Calculated properties

Ti5Al in Cmmm, (001) in-plane biaxial strain of -1.6% by r²SCAN => energy relative to the unstrained cell 4.934 meV/atom, mean in-plane stress, positive in tension -2.528 GPa
ScZn3AlO6 in R3m, (11-20) in-plane biaxial strain of -2.25% by rigid-ion Morse (force field) => energy relative to the unstrained cell 8.419 meV/atom, mean in-plane stress, positive in tension -5.340 GPa
TiPtS2Se2 in P-3m1, (11-20) in-plane biaxial strain of -2.25% by rVV10 => energy relative to the unstrained cell 6.364 meV/atom, mean in-plane stress, positive in tension -2.237 GPa
TaWMo4CuIr in Pmm2, (010) in-plane biaxial strain of +2% by MACE-MPA-0 (machine-learned potential) => energy relative to the unstrained cell 17.78 meV/atom, mean in-plane stress, positive in tension 8.750 GPa
Pb3SnSeTe2S in Pmm2, (001) in-plane biaxial strain of +0.8% by GGA-PBEsol => energy relative to the unstrained cell 1.016 meV/atom, mean in-plane stress, positive in tension 0.709 GPa
GaB5P6 in P3m1, (10-10) in-plane biaxial strain of -3% by SevenNet-l3i5 (machine-learned potential) => energy relative to the unstrained cell 20.61 meV/atom, mean in-plane stress, positive in tension -9.009 GPa
Ti3Al in P63/mmc, +1.2% biaxial strain in the (10-10) plane by r²SCAN => energy relative to the unstrained cell 3.219 meV/atom, mean in-plane stress, positive in tension 2.639 GPa
BaPb3 in R-3m, (0001) in-plane biaxial strain of +1.6% by PET-OMat-S (machine-learned potential) => energy relative to the unstrained cell 2.761 meV/atom, mean in-plane stress, positive in tension 0.749 GPa
Li2MnSnSe4 in I-4, (110) in-plane biaxial strain of +1.5% by PET-OMat-S (machine-learned potential) => energy relative to the unstrained cell 1.717 meV/atom, mean in-plane stress, positive in tension 0.697 GPa
W3Se2Te4 in P-6m2, +2% biaxial strain in the (0001) plane by r²SCAN+rVV10 => energy relative to the unstrained cell 10.48 meV/atom, mean in-plane stress, positive in tension 3.326 GPa
K2NiF4-type Ba2SnO4, uniaxially strained by +1% along [110] by PET-OMAD-S (machine-learned potential) => energy relative to the unstrained cell 0.740 meV/atom, uniaxial stress, positive in tension 1.435 GPa
Sc3FeGa3Ge2 in P-62m, ε_biax = +2% in the (10-10) plane, all other strains zero by SevenNet-l3i5 (machine-learned potential) => energy relative to the unstrained cell 9.174 meV/atom, mean in-plane stress, positive in tension 4.079 GPa
MgC2 in P42/mnm, (001) in-plane biaxial strain of +0.8% by PET-OMAD-S (machine-learned potential) => energy relative to the unstrained cell 1.170 meV/atom, mean in-plane stress, positive in tension 1.817 GPa
MgCl2, sheet, +1% biaxial strain in its plane by r²SCAN => energy relative to the unstrained cell 0.910 meV/atom, mean in-plane stress, positive in tension 0.522 N/m
UPSe in P4/nmm, uniaxially strained by +1.6% along [001] by MACE-MPA-0 (machine-learned potential) => energy relative to the unstrained cell 1.272 meV/atom, uniaxial stress, positive in tension 1.232 GPa
Pd5Ni4 in Immm, uniaxially strained by -1% along [100] by MEAM (force field) => energy relative to the unstrained cell 0.784 meV/atom, uniaxial stress, positive in tension -1.937 GPa